Simulation summary

monoclinic HfO2, H_i–V_Hf by HSE06 (remark: the host may rearrange around v_Hf(-2)) => E_bind for V_Hf²⁻ + H_i⁺ -> (V_Hf-H_i)⁻ (> 0 is attractive) 2.08 eV